{"compound": "Ga6P5N", "space_group": "P31m", "method": "PBEsol", "formation energy [eV atom⁻¹]": -0.37}